formula  space group  case  functional  remark  result
tetragonal moly disilicide  -  single-crystalline, (100) top surface, in-plane current with I ⟂ [010], specularity parameter p = 0 at all surfaces  r2SCAN + a Boltzmann size-effect model  not checked against measurements; its bulk resistivity comes from a calculation that missed its lab check  ρ(295 K) of a square wire, w = h = 5 nm 33.0 uOhm cm; ρ(295 K) of a square wire, w = h = 10 nm 24.8 uOhm cm; ρ(295 K) of a square wire, w = h = 20 nm 19.4 uOhm cm
pair of neutral Zr and Pd atoms in vacuum  -  lowest-energy state found, zero impact parameter, as a function of c.m. collision energy  scalar-relativistic PBE0  not checked against measurements  distance of closest approach at 1 eV 1.779 Å; distance of closest approach at 3 eV 1.706 Å; distance of closest approach at 10 eV 1.559 Å; distance of closest approach at 30 eV 1.371 Å; distance of closest approach at 100 eV 1.130 Å; distance of closest approach at 300 eV 0.910 Å
nickel monoaluminide  Pm$\bar{3}$m, cubic  (2 1 0)-oriented surface, outer planes as cut: Ni/Al/Ni/Al at depths of 0.0/0.6/1.3/1.9 Å  r2SCAN+rVV10//rev-vdW-DF2  not checked against measurements  γ$_{surf}$ (at mid-range chemical potentials) 2.72 J m-2
gas-phase dissociation Ti(tBu)Cl3 → TiCl3 + tBu  -  -  ωB97M-V//ωB97X-D3(BJ)  not checked against measurements  bond cleavage energy at 0 K 1.84 eV
amorphous InGaZnO$_4$  -  Zn atom (neighbours O at 1.96, 2.01, 2.04 and 2.21 Å; H at 1.66 Å; nearest metal Ga at 2.91 Å; 1.66 Å from the defect) at interstitial H (charge 0; as H on metal; nearest metals Zn at 1.7 Å, Ga at 2.4 Å, In at 2.7 Å, Zn at 2.8 Å and Ga at 2.9 Å)  HSE06 on r2SCAN geometries  a learned potential made the glass; the structure isn't a minimum in HSE06; the isotropic part lacks core polarization; this form is never the stable one in HSE06  isotropic HFCC of ⁶⁷Zn 12.8 MHz; principal ⁶⁷Zn hyperfine coupling constant of smallest magnitude -7.4 MHz; ⁶⁷Zn hyperfine coupling A$_{yy}$ (intermediate-magnitude principal value) 12.8 MHz; zinc-67 principal hyperfine parameter A of largest magnitude 32.9 MHz
wurtzite GaN with Li on 4.17% of the cation sites and Nb on 4.17% of the cation sites  -  stress-free, one quasi-random Ga44Li2Nb2N48 cell  r2SCAN+rVV10  -  effective coordination number of nitrogen 4.0; average bond length of N 1.948 Å
process Si(OH)(NH$_2$)$_3$ + H$_2$O → NH$_3$ + Si(OH)$_2$(NH$_2$)$_2$ in the aqueous phase  -  1 M undissociated species in pure water, implicit solvent only  r2SCAN-D4/SMD//B3LYP-D4  checked against only a few measurements  ΔG$_{rxn}$ at 25 °C -52.9 kJ/mol
a-HfO$_2$ (6.7 OH/nm²)  -  reaction [C4H10O3P]H* + HfCp(NMe2)3 → [C4H10O3P]Hf(C5H5)(NMe2)2* + HNMe2 (HfCp(NMe2)3 = (cyclopentadienyl)tris(dimethylamido)hafnium) at a full inhibitor layer of butylphosphonic acid (bound by BuPO3H2 + OH* → PC4H10O3* + H2O; 3.3 per nm²), supercell area of 1.19 nm²  r2SCAN+rVV10  not checked against measurements; one patch of a glass that a learned potential made  reaction energy before product desorption, relative to the separated reactants -0.84 eV; reaction energy including product desorption, relative to the separated reactants -0.75 eV
C in-diffusion at Si-terminated IrSi(011)  -  axes b < a < c, 1.3 C atoms/nm², from its most stable site up to 2.15 Å deep to that 2.15 to 4.3 Å deep  BEEF-vdW + harmonic transition-state theory on rescaled rev-vdW-DF2 geometries and vibrations  not checked against measurements; a whole plane shifted sideways, so it may depend on the slab's size  common logarithm of the first-order rate constant (s⁻¹) at 200 °C -1.9; common logarithm of the first-order rate constant (s⁻¹) at 300 °C 0.7; common logarithm of the first-order rate constant (s⁻¹) at 400 °C 2.5
dissociative electron attachment to gas-phase GeH$_2$(OH)$_2$ yielding H⁻ and GeH(OH)$_2$  -  -  PBE0-D3(BJ)//ωB97X-D3(BJ)  not checked against measurements  thermodynamic threshold (T = 0 K) 2.77 eV
magnesium aluminium oxide  Fd$\bar{3}$m, cubic  cleavage fracture on (311) planes, spinel structure, a cut that shares one atomic plane's atoms between the two sides, with O outermost on both sides  r²SCAN  may depend on the slab's thickness; this cut was chosen for its relaxed work, and a flat one may break fewer bonds  ideal work of separation (rigid, fully separated) 5.770 J m-2
amorphous HfO2 on amorphous SiO2  -  O atom (bonded to 1 H at 0.96 Å, 1 Si at 1.67 Å and 1 Hf at 2.23 Å; bonded to the added H; 1.6 Å into the amorphous SiO2 from the interface) at interstitial H (charge +1; 2.1 Å into the amorphous SiO2 from the interface) in a stack  HSE06 ΔSCF  atoms' shifts narrowly missed their lab check; one small model of the interface; not converged with the cell's size  change in the same atom's O 1s binding energy on introducing the defect 3.62 eV
aqueous half-reaction [RuO4] + H2O + H⁺ + e⁻ ⇌ [RuO3(OH)(H2O)]  -  -  r2SCAN-D4/SMD//B3LYP-D4 with no outer waters  the same calculation in ωB97M-V/SMD missed its lab check; the method's mean absolute error on like measurements is 0.26 V  E° vs SHE 0.51 V
polar orthorhombic (Pca21) HfO2 with La on 3.12% of the cation sites, Gd on 3.12% of the cation sites and compensating vacancies on 1.56% of the O sites  -  stress-free, one quasi-random Hf30LaGdO63 cell, uniform polarization reversal through the tetragonal structure  LDA  not checked against measurements; the tetragonal structure is distorted  switching barrier E$_b$ 62.7 meV per formula unit; energy of the switched state relative to the initial state, with the dopant sites unchanged 31.0 meV per formula unit; P$_s$ along c (ΔP/2) 51.1 μC/cm²
SiF$_3$–CH$_3$ + F⁻(aq) (Si–C cleavage, low-k OSG cluster model)  -  2 additional explicit H₂O, etchant at 1 mol L⁻¹, associative reaction path  ωB97M-V/SMD//B3LYP-D4  this method missed its lab check  in vacuo electronic energy contribution to the free energy of activation at 25 °C 153.8 kJ/mol; continuum solvation term of the activation Gibbs energy ΔG‡ at 25 °C -21.4 kJ/mol; zero-point vibrational energy (ZPVE) contribution to the Gibbs energy of activation at 25 °C -9.5 kJ/mol; thermal enthalpy term in the activation free energy at 25 °C -4.1 kJ/mol; −TΔS‡ at 25 °C 11.2 kJ/mol
amorphous In-Ga mixed oxide with a molar In-to-Ga ratio of 3:1  -  O atom (bonded to 2 In and 1 Ga; 2.89 Å from the defect) (the higher in coupling of 2 such) at an O vacancy holding one H (charge -1; as H on metal; the missing O was bonded to 1 In and 2 Ga; nearest metals Ga at 1.8 Å, In at 2.0 Å, Ga at 2.7 Å, Ga at 3.0 Å and Ga at 3.5 Å)  LAK on r2SCAN geometries  such values missed their lab check; a learned potential made the glass; it may ionize in a larger cell; metals trap two of the electrons, and in HSE06 such forms are almost never as stable as charge +1; the sign means little, as η is near 1  NQCC C_Q for ¹⁷O -4.39 MHz